aqueous-phase Y–O bond scission by HF + H3O⁺ in the Y2O3 model cluster Y(OH)2(H2O)-OY(OH)2(H2O), route starting with metal binding of the new group, in 1 M pre-associated etchant with 3 extra explicit solvent waters; ωB97M-V/SMD//B3LYP-D4 (remark: this method missed its lab check; includes the metal's uptake of water; the metal may hold too few waters; forms with a further bridge, which can be much lower, were left out); electronic energy change from separated reactants to the intermediate in which the metal has gained a ligand other than water and the bond is still intact -312.1 kJ mol⁻¹; electronic energy of TS2 (Y-O bond cleavage) relative to the separated reactants -268.6 kJ mol⁻¹